formula & symmetry & case & functional & remark & result \\
\hline
polar orthorhombic (Pca21) HfO$_{2}$ with Ba on 6.25% of the cation sites and compensating vacancies on 3.12% of the O sites & - & clamped to the polar phase's (111) plane at 0% biaxial strain, in its own lowest orientation, one quasi-random Hf30Ba2O62 cell & DFT (PBEsol) & not checked against measurements & shortest edge of the pseudocubic cell 5.014 Å; middle edge of the pseudocubic cell 5.100 Å; longest edge of the pseudocubic cell 5.274 Å \\
the reaction SiH3CH3* → CH3* + SiH3* on Si-terminated PtSi(011) (axes b < a < c) precovered with 15.8 Si per nm² & - & 1.58 nm² cell & optB88-vdW//rev-vdW-DF2 & the same calculation in rev-vdW-DF2 missed its lab check on clean surfaces' barriers; the surface itself rearranges; the layer rearranges into a lower form than its reference; the search may have missed a lower arrangement of the layer & reverse activation barrier from the separately adsorbed products 3.35 eV \\
non-crystalline In–Ga–Zn oxide with [In]:[Ga]:[Zn] = 2:1:1 & - & O atom (bonded to 2 In and 2 Zn; 3.11 Å from the defect) at an O vacancy with one H 2.6 Å away (charge -1; as H on metal; the missing O was bonded to 2 In and 2 Zn; the metals nearest to the vacant site are Zn at 1.6 Å, In at 1.9 Å, In at 2.1 Å, Zn at 2.5 Å and Zn at 3.5 Å) & LAK on r2SCAN geometries & such values missed their lab check; a learned potential made the glass; metals trap two of the electrons, and in HSE06 such forms are almost never as stable as charge +1 & quadrupole coupling C_Q of ¹⁷O -3.18 MHz \\
amorphous In-Ga-Zn oxide (In:Ga:Zn = 5:1:3) & - & O atom (bonded to 3 In and 1 Zn; 3.22 Å from the defect) at interstitial H (charge -1; as a hydroxyl; nearest metals In at 2.5 Å, In at 2.6 Å, In at 2.6 Å, Ga at 2.7 Å and Zn at 3.0 Å) & r2SCAN meta-GGA & such values missed their lab check; a learned potential made the glass; it may ionize in a larger cell; metals trap two of the electrons, and in HSE06 such forms are almost never as stable as charge +1 & quadrupole coupling C_Q of ¹⁷O 1.85 MHz; field-gradient asymmetry η 0.47 \\
Al$_{0.25}$Ga$_{0.75}$N(0001) with an overlayer of Al$_{2}$O$_{3}$ & - & O atom (bonded to 3 Al at 1.74 to 1.90 Å; 2.2 Å from the defect's centre; 3.0 Å into the amorphous Al2O3 from the interface at the Ga face (0001) of Al0.25Ga0.75N) at an O vacancy (charge 0; 3.6 Å into the amorphous Al2O3 from the interface at the Ga face (0001) of Al0.25Ga0.75N) in a stack & r2SCAN ΔSCF on HSE06 geometries & atoms' shifts narrowly missed their lab check; one small model of the interface; the glass has partly ordered & core-level O 1s binding-energy shift (relative to the mean line inside the amorphous Al2O3 without the defect) -0.50 eV \\
amorphous In-Ga-Zn oxide (In:Ga:Zn = 2:1:3) & - & Zn atom (neighbours O at 1.92, 2.09 and 2.13 Å; H at 1.54 Å; nearest metal Zn at 3.04 Å; 1.54 Å from the defect) at an O vacancy with one H 3.6 Å away (charge -1; as H on metal; the missing O was bonded to 1 In, 2 Ga and 1 Zn; the metals nearest to the vacant site are Ga at 1.3 Å, In at 1.7 Å, Zn at 2.7 Å, Ga at 3.1 Å and Zn at 3.3 Å) & LAK ΔSCF on r2SCAN geometries & not checked against measurements; a learned potential made the glass; metals trap two of the electrons, and in HSE06 such forms are almost never as stable as charge +1; without the cell's charged background, about 0.2 eV higher per unit of positive charge & core-level Zn 2p binding-energy shift (relative to its element's mean in the defect-free film) -0.10 eV \\
ZnGaInO$_{4}$ & P2/m & vacancy–gallium complex (VZn–GaZn), with its cations ordered, net spin 1 μB at charge 0 and 0 μB at charge -1 & DD-r2SCAN & one charge is never the lowest (negative U) & transition level above valence band (0/-1) 1.50 eV; transition level below conduction band (0/-1) 2.58 eV \\
amorphous indium-gallium oxide (2:1 In:Ga) & - & O atom (bonded to 3 In at 2.05 to 2.18 Å), defect-free, quenched sample 6 & r2SCAN meta-GGA & such values missed their lab check; a learned potential made the glass & quadrupole coupling C_Q of ¹⁷O 5.24 MHz; field-gradient asymmetry η 0.63 \\
non-crystalline In–Ga–Zn oxide with [In]:[Ga]:[Zn] = 1:4:1 & - & O atom (neighbours Ga at 1.82 Å (which has 4 O), In at 2.17 Å (6 O), Ga at 2.24 Å (5 O); 3.92 Å from the defect) at an O vacancy (charge +2; the missing O was bonded to 2 Ga and 1 Zn; nearest metals Ga at 2.2 Å, Zn at 2.5 Å, Ga at 2.9 Å, Ga at 3.0 Å and Ga at 3.2 Å), 1 eV broadening, energy scale calibrated to ZnO's measured peak & r2SCAN with half a core hole & such values missed their lab check; a learned potential made the glass; includes a lasting rearrangement of the glass & onset of the O K-edge absorption (where the cross-section reaches 0.25 Mb) 531.36 eV; centroid of the O K-edge absorption (over 528 to 548 eV) 538.63 eV; peak energy of the O K-edge absorption (1st of 4 peaks) 532.5 eV; peak energy of the O K-edge absorption (2nd of 4 peaks) 534.8 eV; peak energy of the O K-edge absorption (3rd of 4 peaks) 538.4 eV; peak energy of the O K-edge absorption (4th of 4 peaks) 543.0 eV \\
hexagonal InN (P63mc) in which S substitutes for 2.78% of the N (dopant concentration 8.9×10²⁰ cm⁻³) & - & periodic array of neutral dopants, at the undoped r2SCAN lattice, no spin-orbit coupling & HSE06 on r2SCAN geometries & not checked against measurements & Fermi level above the conduction band edge (undoped host with as many electrons in jellium) 1.596 eV \\
otherwise clean GaN(10-10), with one Mg atom in the nearest like top site that isn't bonded to the site & - & reaction CH3* + H* → CH4(g) (recombinative desorption) at two bonded surface atoms (Ga-CH3 and N-H), 1.32 nm² cell & r2SCAN+rVV10 & - & C-H distance at the transition state (a bond that the reaction forms) 1.38 Å; Ga-C distance at the transition state (a bond that the reaction breaks) 2.22 Å; N-H distance at the transition state (a bond that the reaction breaks) 1.43 Å; lower bound on the transition state's imaginary frequency 1523 cm-1 \\
otherwise clean germanium (001)-(2×1) surface & - & reaction I* + H* → HI(g) (recombinative desorption) at the two atoms of one dimer (Ge-I and Sn-H), 2.56 nm² cell & HSE06-D3(BJ)//r2SCAN+rVV10 & not checked against measurements & reaction energy (to the separated products) 1.98 eV; reaction energy (to the adsorbed products, before desorption) 1.37 eV; desorption energy of the gaseous product 0.61 eV \\
interstitial O at the (101) twin boundary in MnP-type NiSi & - & 0.99 solute atoms per nm² & PBEsol + Landauer transport & the same calculation in r2SCAN missed its lab check on pure metals' clean boundaries; a lower structure may exist; may not be converged & specific resistance added to the clean boundary's 0.59 fΩ m²; specific resistance 2.20 fΩ m² \\
the reaction HCOOH* → COOH* + H* on Rh(111) precovered with 2.5 Me-amd per nm² & - & 1.57 nm² cell, Me-amd: N,N'-dimethylacetamidinate & RPBE//rev-vdW-DF2 & the barrier may be too high, as the path starts above the reactants' lowest state & activation barrier from the adsorbed reactant 0.90 eV; reverse activation barrier from the separately adsorbed products 1.08 eV \\
Zr(CH$_{2}$)(CH$_{3}$) on aluminum-terminated D0₂₃-structured ZrAl$_{3}$(110) & - & - & rev-vdW-DF2 & - & net Bader charge on the adsorbate -1.10 e; work function change on adsorption (one adsorbate per 1.47 nm²) -0.48 eV; highest harmonic wavenumber of the adsorbate 2990 cm-1 \\
threefold-coordinated Ga atom with one dangling bond and three N neighbours, near the interface between SiO$_{2}$ and the polar faces of Al$_{0.25}$Ga$_{0.75}$N & - & 0.6 Å into the Al0.25Ga0.75N from interface 1, the metal face, (0001), of Al0.25Ga0.75N against SiO2, total charge 0, reaction: among the atoms of Ga• + HCl, a step that breaks Ga-Cl, Ga-H, Ga-O and Cl-H and forms Al-Cl and O-H & r2SCAN+rVV10 & one path at one site in one model; may include a change elsewhere in the stack; not checked against measurements & energy of the initial state relative to the neutral dangling bond alone and HCl in the gas -0.66 eV; energy of the final state relative to the neutral dangling bond alone and HCl in the gas -1.59 eV \\